Calculated properties

* Y4Ag2InGa (R-3m, no. 166): PBEsol D(E) averaged from about 0.4 eV below to about 0.4 eV above EF 0.793 states/eV per atom
* Nb4ZnSi (P4/mcc, no. 124): HSE06 computed energy gap 0.00 eV
* germanium-I, point defect Mo_{Ge}, 1 in 54: LDA computed energy of the lowest unoccupied state relative to the highest occupied state 0.000 eV
* ScPt3Ga3 (R-3): PBEsol second-order elastic constant C33 234.9 GPa, second-order elastic constant C44 62.52 GPa, Voigt-Reuss-Hill Poisson ratio ν_VRH 0.321, polycrystalline longitudinal sound velocity 4.466 km/s, isotropic aggregate VS 2.291 km/s, θD^el 301.6 K
* MgZn2O3 (Pm, no. 6), point defect Cd_{Zn} (site 4 of 4), 1 in 16: PET-OMat-S (machine-learned potential) substitution energy E_sub 1.07 eV
* D019 Ti3In (P63/mmc), Ta substituting for Ti, 1 in 18: r2SCAN lattice parameter a 5.912 angstrom, c lattice constant 4.773 angstrom, average nearest-neighbor distance at the 12-coordinate dopant site 2.942 angstrom, ΔV_atom/V_atom 0.051 %
* Sc2AlIn3Te8 (C2/m, no. 12): BLYP (remark: doubtful: it includes the strain energy of another functional's geometry) alloy formation enthalpy from the Imma parent compounds ScIn2Te4 and ScAl2Te4 -6.865 meV per atom
* Ti5V7 (P-3m1, no. 164), point defect Ta_{Ti} (next to 6 V), 1 in 15: SG4 (remark: doubtful: it includes the strain energy of another functional's geometry) substitution energy E_sub -0.32 eV
* Mg4AlNbO8 (F-43m, no. 216), point defect v_{Al}[0], 56-atom cell: r2SCAN mean outward displacement of first-shell atoms from the defect site 0.248 angstrom, largest host-atom relaxation distance 0.248 angstrom
* Sr3STeSe (P2/m, no. 10): HSE06 computed energy gap 2.72 eV
* Rh6NiAl5 (Cmmm, no. 65), (010) surface plane, 12.6 Å film: HISS net magnetization 0.18 Bohr magnetons per atom
* ordered Mg1.5Zn0.5Au (P4/mmm, no. 123): SevenNet-0 (machine-learned potential) Hill-averaged shear modulus GH 12.30 GPa, VRH-averaged elastic modulus E 34.87 GPa, second-order elastic constant C11 76.56 GPa, second-order elastic constant C12 70.24 GPa, second-order elastic constant C13 66.89 GPa, second-order elastic constant C33 75.47 GPa
* Ir2Rh7 (P-31m, no. 162), (11-20) surface plane, 4.6 Å film: HSE06 computed energy gap 0.00 eV
* B2 ScCo, (110) surface plane, 6.5 Å film: PBEsol (remark: doubtful) surface energy γ 2.00 J m-2
* BaSn3S4 (Pm, no. 6), point defect In_{Sn} (site 3 of 3), 1 in 12: HSE06 computed largest energy gap near the Fermi level 0.846 eV, computed energy of the lowest unoccupied state relative to the highest occupied state 0.000 eV
* Sn3PtS6Se2 (P3m1, no. 156), point defect P_{Se} (next to 3 Pt), 1 in 6: r2SCAN+D3(BJ) substitution energy E_sub 0.83 eV
* PbTe3 (P4/nmm, no. 129): vdW-DF D(E) averaged from about 0.4 eV below to about 0.4 eV above EF 0.502 states/eV per atom
* ZrTi2Se6 (C2/m, no. 12), 2D slab, 2 layers: rVV10 workfunction 5.49 eV
* IrBi3O7 (Cmcm): r2SCAN D(E) averaged from about 0.4 eV below to about 0.4 eV above EF 0.339 states/eV per atom
* Y2RuFe3 (P6_3/mmc, no. 194), (10-10) surface plane, 13.1 Å film: r2SCAN D(E) averaged from about 0.2 eV below to about 0.2 eV above EF 0.741 states/eV per atom, spin polarisation near the Fermi level -37.10 %, largest atomic spin magnetic moment 2.978 Bohr magnetons
* As2O3 (C2), sheet, 3 layers: BEEF-vdW electron effective mass m* 1.80 m_0
* Ir2CoAl (P3m1, no. 156), (11-20) surface plane, 4.1 Å film: PBEsol D(E) averaged from about 0.2 eV below to about 0.2 eV above EF 1.288 states/eV per atom, spin polarisation near the Fermi level -15.40 %, largest atomic spin magnetic moment 1.530 Bohr magnetons
* WCo3 (I4/mmm, no. 139), (100) surface plane, 7.1 Å film: PBEsol surface energy γ 3.53 J m-2
* InAl2Sb3 (Cc, no. 9), (010) surface plane, 13.3 Å film: HSE06 surface energy γ 0.53 J m-2